SnMgCu2Te4 [I-42m, No. 121], holes | r2SCAN + spin-orbit coupling (remark: The undoped crystal's own electrons and holes change the coefficient by 10 μV/K or more up to 10¹⁹ per cm³ at 600 K and up to 10²⁰ at 900 K, and the second set's often at heavier doping and lower temperature too. Those values, of which some even have their sign reversed, hang on the gap, and on giving electrons and holes the same relaxation time. r2SCAN usually makes a gap too narrow. HSE06 gives these bands a gap of 0.75 eV) | Seebeck coefficient S at T = 600 K and doping concentration 1e+18 cm⁻³ -14 uV/K | Seebeck coefficient S at T = 600 K and doping concentration 1e+19 cm⁻³ 269 uV/K | Seebeck coefficient S at T = 600 K and doping concentration 1e+20 cm⁻³ 175 uV/K | Seebeck coefficient S at T = 600 K and doping concentration 1e+21 cm⁻³ 71 uV/K
AuAsTe [Pca2_1, No. 29], holes | r2SCAN + spin-orbit coupling (remark: The undoped crystal's own electrons and holes change the coefficient by 10 μV/K or more up to 10¹⁸ per cm³ at 600 K and up to 10¹⁹ at 900 K, and the second set's often at heavier doping and lower temperature too. Those values, of which some even have their sign reversed, hang on the gap, and on giving electrons and holes the same relaxation time. r2SCAN usually makes a gap too narrow. HSE06 gives these bands a gap of 0.72 eV) | Seebeck coefficient S at T = 600 K and doping concentration 1e+18 cm⁻³ 351 uV/K | Seebeck coefficient S at T = 600 K and doping concentration 1e+19 cm⁻³ 437 uV/K | Seebeck coefficient S at T = 600 K and doping concentration 1e+20 cm⁻³ 251 uV/K | Seebeck coefficient S at T = 600 K and doping concentration 1e+21 cm⁻³ 95 uV/K
CaB2F8 [C2/m, No. 12], holes | r2SCAN + spin-orbit coupling (remark: The holes are so heavy that they may hop rather than move in bands, which the calculation assumes) | Seebeck coefficient S at T = 600 K and doping concentration 1e+18 cm⁻³ 881 uV/K | Seebeck coefficient S at T = 600 K and doping concentration 1e+19 cm⁻³ 682 uV/K | Seebeck coefficient S at T = 600 K and doping concentration 1e+20 cm⁻³ 484 uV/K | Seebeck coefficient S at T = 600 K and doping concentration 1e+21 cm⁻³ 286 uV/K
BeZnTe2 [I-42d, No. 122], holes | r2SCAN + spin-orbit coupling | Seebeck coefficient S at T = 600 K and doping concentration 1e+18 cm⁻³ 543 uV/K | Seebeck coefficient S at T = 600 K and doping concentration 1e+19 cm⁻³ 347 uV/K | Seebeck coefficient S at T = 600 K and doping concentration 1e+20 cm⁻³ 166 uV/K | Seebeck coefficient S at T = 600 K and doping concentration 1e+21 cm⁻³ 58 uV/K
Li5Pt2H9 [I4/mcm], electrons | r2SCAN + spin-orbit coupling (remark: The undoped crystal's own electrons and holes change the coefficient by 10 μV/K or more up to 10¹⁸ per cm³ at 300 K, up to 10¹⁹ at 600 K and up to 10²⁰ at 900 K, and the second set's often at heavier doping and lower temperature too. Those values hang on the gap, and on giving electrons and holes the same relaxation time. r2SCAN usually makes a gap too narrow. HSE06 gives these bands a gap of 0.78 eV) | Seebeck coefficient S at T = 600 K and doping concentration 1e+18 cm⁻³ -125 uV/K | Seebeck coefficient S at T = 600 K and doping concentration 1e+19 cm⁻³ -170 uV/K | Seebeck coefficient S at T = 600 K and doping concentration 1e+20 cm⁻³ -110 uV/K
PbGaO4B [Pnma, No. 62], holes | HSE06 + spin-orbit coupling | Seebeck coefficient S at T = 600 K and doping concentration 1e+18 cm⁻³ 692 uV/K | Seebeck coefficient S at T = 600 K and doping concentration 1e+19 cm⁻³ 494 uV/K | Seebeck coefficient S at T = 600 K and doping concentration 1e+20 cm⁻³ 296 uV/K | Seebeck coefficient S at T = 600 K and doping concentration 1e+21 cm⁻³ 112 uV/K
ZnPo [F-43m], electrons | r2SCAN + spin-orbit coupling (remark: The undoped crystal's own electrons and holes change the coefficient by 10 μV/K or more up to 10¹⁸ per cm³ at 300 K, up to 10¹⁸ at 600 K and up to 10¹⁹ at 900 K, and the second set's often at heavier doping and lower temperature too. Those values hang on the gap, and on giving electrons and holes the same relaxation time. r2SCAN can close a real gap. HSE06 gives these bands no gap) | Seebeck coefficient S at T = 600 K and doping concentration 1e+18 cm⁻³ -67 uV/K | Seebeck coefficient S at T = 600 K and doping concentration 1e+19 cm⁻³ -87 uV/K
CaSrTe2 [R-3m, No. 166], holes | HSE06 + spin-orbit coupling | Seebeck coefficient S at T = 600 K and doping concentration 1e+18 cm⁻³ 543 uV/K | Seebeck coefficient S at T = 600 K and doping concentration 1e+19 cm⁻³ 346 uV/K | Seebeck coefficient S at T = 600 K and doping concentration 1e+20 cm⁻³ 163 uV/K | Seebeck coefficient S at T = 600 K and doping concentration 1e+21 cm⁻³ 50 uV/K
Pt3PdSe8 [R-3m, No. 166], holes | r2SCAN + spin-orbit coupling (remark: The undoped crystal's own electrons and holes change the coefficient by 10 μV/K or more up to 10²⁰ per cm³ at 300 K, up to 10²⁰ at 600 K and up to 10²¹ at 900 K, and the second set's often at heavier doping and lower temperature too. Those values, of which some even have their sign reversed, hang on the overlap, and on giving electrons and holes the same relaxation time. r2SCAN can close a real gap. HSE06 gives these bands a gap of 0.06 eV) | Seebeck coefficient S at T = 600 K and doping concentration 1e+18 cm⁻³ -32 uV/K | Seebeck coefficient S at T = 600 K and doping concentration 1e+19 cm⁻³ -29 uV/K | Seebeck coefficient S at T = 600 K and doping concentration 1e+20 cm⁻³ 5 uV/K | Seebeck coefficient S at T = 600 K and doping concentration 1e+21 cm⁻³ 81 uV/K
ZnBaOTe [P6_3mc, No. 186], holes | HSE06 + spin-orbit coupling | Seebeck coefficient S at T = 600 K and doping concentration 1e+18 cm⁻³ 527 uV/K | Seebeck coefficient S at T = 600 K and doping concentration 1e+19 cm⁻³ 331 uV/K | Seebeck coefficient S at T = 600 K and doping concentration 1e+20 cm⁻³ 148 uV/K | Seebeck coefficient S at T = 600 K and doping concentration 1e+21 cm⁻³ 43 uV/K
Ga2BaO4 [Cc, No. 9], electrons | r2SCAN + spin-orbit coupling | Seebeck coefficient S at T = 600 K and doping concentration 1e+18 cm⁻³ -464 uV/K | Seebeck coefficient S at T = 600 K and doping concentration 1e+19 cm⁻³ -269 uV/K | Seebeck coefficient S at T = 600 K and doping concentration 1e+20 cm⁻³ -104 uV/K
RhY2SbO7 [Imma, No. 74], electrons | r2SCAN + spin-orbit coupling | Seebeck coefficient S at T = 600 K and doping concentration 1e+18 cm⁻³ -603 uV/K | Seebeck coefficient S at T = 600 K and doping concentration 1e+19 cm⁻³ -407 uV/K | Seebeck coefficient S at T = 600 K and doping concentration 1e+20 cm⁻³ -228 uV/K | Seebeck coefficient S at T = 600 K and doping concentration 1e+21 cm⁻³ -106 uV/K
BaSr5Te6 [C2/m], electrons | r2SCAN + spin-orbit coupling | Seebeck coefficient S at T = 600 K and doping concentration 1e+18 cm⁻³ -573 uV/K | Seebeck coefficient S at T = 600 K and doping concentration 1e+19 cm⁻³ -376 uV/K | Seebeck coefficient S at T = 600 K and doping concentration 1e+20 cm⁻³ -187 uV/K | Seebeck coefficient S at T = 600 K and doping concentration 1e+21 cm⁻³ -52 uV/K
WO3 [Pbcm, No. 57], holes | HSE06 + spin-orbit coupling | Seebeck coefficient S at T = 600 K and doping concentration 1e+18 cm⁻³ 776 uV/K | Seebeck coefficient S at T = 600 K and doping concentration 1e+19 cm⁻³ 578 uV/K | Seebeck coefficient S at T = 600 K and doping concentration 1e+20 cm⁻³ 380 uV/K | Seebeck coefficient S at T = 600 K and doping concentration 1e+21 cm⁻³ 186 uV/K
CuAu-ordered InGaP2 [P-4m2], electrons | HSE06 + spin-orbit coupling | Seebeck coefficient S at T = 600 K and doping concentration 1e+18 cm⁻³ -352 uV/K | Seebeck coefficient S at T = 600 K and doping concentration 1e+19 cm⁻³ -193 uV/K | Seebeck coefficient S at T = 600 K and doping concentration 1e+20 cm⁻³ -113 uV/K
Hf3ZrO8 [P1], holes | r2SCAN + spin-orbit coupling | Seebeck coefficient S at T = 600 K and doping concentration 1e+18 cm⁻³ 766 uV/K | Seebeck coefficient S at T = 600 K and doping concentration 1e+19 cm⁻³ 568 uV/K | Seebeck coefficient S at T = 600 K and doping concentration 1e+20 cm⁻³ 373 uV/K | Seebeck coefficient S at T = 600 K and doping concentration 1e+21 cm⁻³ 198 uV/K